Computed values

Task: estimate the DFT-r2SCAN result for orthorhombic ScCo2AlC (No. 63).
Answer: Vzz(C) -2.92 ×10²¹ V/m² and C-site field-gradient asymmetry parameter 0.35

Q: What does DFT-r2SCAN give for Y3Mg3Ir2Ga (P-62m)?
A: The Y 4d partial density of states at the Fermi level per eV per Y atom is 0.64, the Ir 5d partial density of states at the Fermi level per eV per Ir atom is 0.25, the Ga 4s partial density of states at the Fermi level per eV per Ga atom is 0.014 and the Ga 4p partial density of states at the Fermi level per eV per Ga atom is 0.83.

Q: What does DFT-r2SCAN give for tetragonal PtCu15Au4 (No. 123)?
A: The bulk resistivity times mean free path along the axis where the product is largest is 13.1 ×10⁻¹⁶ Ω m².

Q: What does r2SCAN+rVV10 shifted to the HSE06 gap give for triclinic C4H14N3O12S2Tb (No. 2)?
A: The 589 nm refractive index along an indicatrix axis inclined at 10° to b is 1.64, the principal refractive index at 589 nm (axis close to the bc-plane normal) is 1.65 and the n (λ = 589 nm, E at 26° to c) is 1.67.